At the PET-OMat-S (machine-learned potential) level, AgCuS2 [P21/c] (remark: doubtful: it relaxed to a cell whose proportions differ from the given one's by over 8%) shows a B0 of 40 GPa.
According to HSE06 hybrid DFT, Al2InB3As6 [Cm] has a theoretical energy gap of 0.9 eV.
At the rSCAN level, TaWMo [Cmmm] shows an electronic DOS in a window of about ±0.4 eV centered on the Fermi energy of 0.483 states/eV per atom.
According to DFT (PBEsol), Be2CdZnTe2Se2 [Cm] has a formation energy of -0.5 eV per atom.
According to HSE03, a (11-20)-cut slab of LiSn2As2 (≈8 Å thick, Sn → Zn substitution at the outermost Sn sites) (remark: doubtful: the step to a band edge, which was taken from another method's bands, may not hold here) has an E_vac − E_VBM of 4.8 eV.
At the DFT (PBEsol) level, InGaAlP3 [C2] shows an a of 5.584 Å, a cell length b of 16.75 Å and a lattice parameter c of 5.607 Å.
According to DFT (PBE), HfTiBN [R3m] has an electronic DOS in a window of about ±0.4 eV centered on the Fermi energy of 0.247 states/eV per atom.
At the HSE06 hybrid DFT level, CaCdZn2O4 [Amm2] (remark: doubtful: it includes the strain energy of another functional's geometry) shows an energy relative to the composition-weighted average of CdZnO2 and CaZnO2 in their Cmmm forms of -3.234 meV atom⁻¹.
According to DFT (PBEsol), MgAs2O6 [C2/m] has a me* of 0.42 m_0.
According to DFT (PBE), the (001) facet of GeSiO4 [P21/c] (d_slab = 7.1 Å) has an average nearest-neighbor distance ⟨dNN⟩ of 1.706 Å, a geometric slab thickness excluding atomic radii of 6.578 Å and a smallest interatomic separation of 1.629 Å.
According to PBE+D3, a sheet of monoclinic InSe [C2/m] (2 layers) has an E_vac − E_VBM of 5.4 eV.
At the PBE+D3(BJ) level, Cu2SSe [P3m1] shows a volume per atom of 18 A^3/atom.